DFT results

one-shot HSE06 on r2SCAN+rVV10 orbitals and geometries predicts that a free-standing (001) film of 6 cation layers cut from tetragonal (P42/nmc) HfO2 (indexed on a 3.6 × 3.6 × 5.2 Å cell, with 2 HF taken up on each face per 25 Å² cell) (remark: not checked against measurements; the bare film is only metastable; it may have no barrier to the lower form; only metastable) has a mean HF uptake energy per molecule, relative to the adsorbate-free film (negative if downhill) of -1.414 eV.
PBEsol on rescaled r2SCAN geometries predicts that Ar at a vacancy trap on the Os sublattice of cubic OsAl [Pm-3m] (Ar with 8 Al and 6 Os neighbors, including vacancy formation, chemical potentials from gaseous Ar and pure Os) (remark: not checked against measurements) has a solution energy without ZPE correction of 6.98 eV and a dissolution energy with r2SCAN zero-point correction of 7.01 eV.
LDA gives wz-Al$_{0.75}$Sc$_{0.25}$N:Ca,Ti with 8.33% Ca and 8.33% Ti as percentages of all cation sites (fully relaxed, one Al$_{28}$Sc$_{12}$Ti$_{4}$Ca$_{4}$N$_{48}$ SQS, uniform switching through the layered hexagonal (P6_3/mmc) structure) (remark: the same calculation in r2SCAN+rVV10 missed its lab check; real films switch at far lower fields) an E$_{c}$,int from the path's maximum slope, forward direction of 7.8 MV/cm and a backward-switching intrinsic E$_{c}$, from the steepest gradient of the energy–polarization path of 5.9 MV/cm.
PBE0-D3(BJ) on r2SCAN+rVV10 geometries predicts that the reaction Ge-Ge + H2 → Ge-H + H-Ge of one molecule with one Ge-Ge bond in GeSe in non-crystalline form (at the bond with the lowest-energy activated complex found) (remark: barely checked against measurements; a learned potential made the glass; probably about 0.2 eV too low, to judge by coupled cluster on molecules) has an E$_{TS}$ − E(lowest state of the molecule beside the bond) of 0.22 eV.
LAK on r2SCAN geometries predicts that an O vacancy holding one H (charge 0; as H on metal; the missing O was bonded to 3 Ga; nearest metals Ga at 1.5 Å, Ga at 2.0 Å, Ga at 3.0 Å, Ga at 3.2 Å and Ga at 3.3 Å) in amorphous Ga2O3 (remark: not checked against measurements; a learned potential made the glass; this form is never the stable one in HSE06) has a standard deviation of the full EPR spectrum due to In, Ga and H hyperfine splittings of 92.5 mT, a square root of the second central moment of the full EPR spectrum due to In, Ga and H hyperfine interactions without the nucleus contributing most of 42.1 mT and a spin participation ratio (as a fraction of a cell of about 180 atoms) of 0.039.
r²SCAN gives Au on N's site in Ti2AlN [P63/mmc] (remark: not checked against measurements) a solution energy of Au relative to bulk Au and N$_{2}$ of 9.35 eV.
r2SCAN+rVV10 predicts that a shorted metal-ferroelectric-metal structure of Pca2_1 Hf$_{0.5}$Zr$_{0.5}$O$_{2}$(001) with N-terminated TiN(111) as top and bottom electrodes (4 cation planes thick, ordered alloy, rock-salt TiN strained to fit the film, abrupt single-domain model, polarization counted from cubic fluorite, polarity named as it started, at the interface that the polarization points toward) (remark: not checked against measurements; the film didn't stay uniform, so its phase and any polarization are only the starting ones; an electrode reconstructed; the film reconstructed here) has a N$_{contacts}$/A for Zr(film)–N(electrode) of 7.6 per nm², a min. contact length (film Zr to electrode N) of 2.27 Å, an average contact length d$_{avg}$ from zirconium in the film to nitrogen in the electrode of 2.49 Å, a N$_{contacts}$/A for Zr(film)–Ti(electrode) of 11.4 per nm², a min. contact length (film Zr to electrode Ti) of 3.13 Å and an average contact length d$_{avg}$ from zirconium in the film to titanium in the electrode of 3.45 Å.
optB88-vdW//rev-vdW-DF2 predicts that Ir(hfac)(CO)2 adsorbed on Ir(111) precovered with 11.2 Al per nm² (1.61 nm² cell, hfac: hexafluoroacetylacetonate) (remark: the same calculation in rev-vdW-DF2 missed its lab check on clean surfaces; the surface itself rearranges; it may split as it lands; the search may have missed a lower arrangement of the layer; it binds differently on the clean surface) has an adsorption energy relative to that on the clean surface (positive = destabilized) of -3.12 eV.
r2SCAN+rVV10 gives Ni$_\text{i}$ in InSb-I a Bader charge on Ni for defect charge state q = +1 of -0.01 e and a Bader charge on Ni for defect charge state q = 0 of -0.14 e.
r2SCAN with semicore states predicts that an O atom (bonded to 3 In at 2.06 to 2.16 Å) in amorphous 2:1:2 indium-gallium-zinc oxide (quenched, defect-free, sample ID 7) (remark: such values missed their lab check; a learned potential made the glass) has a NQCC C_Q for ¹⁷O of 4.01 MHz.
r2SCAN+rVV10 predicts that Hf$_{0.5}$Zr$_{0.5}$O$_{2}$ (polar orthorhombic, No. 29) doped with Y on 3.12% of cation sites and F on 1.56% of anion sites (zero stress, single Zr$_{16}$Hf$_{15}$YO$_{63}$F SQS cell, homogeneous polarization switching with polar and spacer layers interchanged) (remark: not checked against measurements) has a ΔE(reversed − initial), same dopant site occupancy of 15.7 meV per formula unit and a ferroelectric polarization P$_{s}$ along c, half of the total reversal 2P_s of 52.3 μC/cm2.
r²SCAN predicts that an In atom (bonded to 5 O and 1 H; to 5 O without the defect; 2.06 Å from the defect) at an O vacancy with one H 2.0 Å away (charge -1; as H on metal; the missing O was bonded to 1 In, 1 Ga and 1 Zn; the metals nearest to the vacant site are Zn at 1.6 Å, Ga at 1.7 Å, In at 2.3 Å, Zn at 3.4 Å and In at 3.4 Å) in amorphous 5:1:6 indium-gallium-zinc oxide (remark: such values missed their lab check, which had only other elements; a learned potential made the glass; it may ionize in a larger cell; metals trap two of the electrons, and in HSE06 such forms are almost never as stable as charge +1) has a ¹¹⁵In C_Q of -160 MHz and an asymmetry parameter η of the electric field gradient tensor of 0.21.
ωB97M-V/C-PCM//B3LYP-D4 predicts that the aqueous cleavage of the Si-O bond of Si(CH$_{2}$Cl)(CH$_{3}$)$_{2}$-OSiH$_{3}$ (a cluster model of a silylated oxide or low-k film) by H$_{3}$PO$_{4}$ (3 additional explicit water molecules, 1 M etchant, direct pathway without adduct formation) (remark: this method missed its lab check; the change with temperature is unreliable) has a log10 of the reaction rate per bond in 1/s from the Eyring equation at 80 °C with 1 M etchant of -4.8 and a log10 of the reaction rate per bond in 1/s from the Eyring equation at 160 °C with 1 M etchant of -3.4.
rev-vdW-DF2 gives an adatom of Cl on free-standing monolayer WS2 (2H) under 4% biaxial tension a q at E$_{F}$ = E$_{VBM}$ + E$_{g}$/2 of 0.00 e.
harmonic transition-state theory on r2SCAN+rVV10//rev-vdW-DF2 predicts that the reaction Sc(Me-amd)Cp2* → Sc(Me-amd)(Cp)* + (Cp)* on Al/Sc-terminated Al3Sc(111) precovered with 2.0 (Cp) per nm² (2.03 nm² cell, Me-amd: N,N'-dimethylacetamidinate) (remark: the same calculation in rev-vdW-DF2 missed its lab check on clean surfaces' barriers; the path may rise further; only an estimate, as no saddle converged; may be too fast, as any rise to the separated fragments isn't counted) has a lg(k$_{fwd}$/s⁻¹) at 200 °C of 3.8, a lg(k$_{fwd}$/s⁻¹) at 300 °C of 5.2 and a lg(k$_{fwd}$/s⁻¹) at 400 °C of 6.2.
r2SCAN with semicore states predicts that an In atom (bonded to 5 O at 2.06 to 2.24 Å) in amorphous indium zinc oxide with an atomic In:Zn ratio of 1:3 (quenched, defect-free, sample ID 6) (remark: such values missed their lab check, which had only other elements; a learned potential made the glass) has a ¹¹⁵In C_Q of -241 MHz.